- a-InGaZnO4 obtained at a quenching rate of 270 K ps⁻¹, Zn atom (bonded to 4 O; 2.81 Å from the defect) at an O vacancy holding one H (charge -1; as H on metal; the missing O was bonded to 2 In and 2 Zn; nearest metals Zn at 1.9 Å, In at 2.0 Å, In at 2.5 Å, Zn at 2.8 Å and In at 3.5 Å): DFT (r2SCAN) (remark: such values missed their lab check; a learned potential made the glass; metals trap two of the electrons, and in HSE06 such forms are almost never as stable as charge +1; includes a lasting rearrangement of the glass) quadrupole coupling C_Q of ⁶⁷Zn -9.7 MHz, field-gradient asymmetry η 0.49